Calculated properties

Calculations on the (105) face of MnPd5Cd4 (space group P4/mmm, #123) with r²SCAN (remark: on (105), S next to Cd and Pd, H to Pd) yield an energy of H2S's fragments side by side in r2SCAN of -0.68 eV.